First-principles data

tetragonal Ni2BaAs2(102), without spin polarization by r2SCAN -> surface energy 0.69 J/m2
Hg2MgCs2S4(001) in Ibam, orthorhombic by r²SCAN+rVV10 -> surface energy 0.39 J/m2
Tc6Re8W9Ti9(110) in Fm-3m, cubic by PBEsol -> surface energy 3.24 J/m2
Mo3Ge2Si4(010) in Immm, orthorhombic by r2SCAN -> surface energy 2.18 J/m2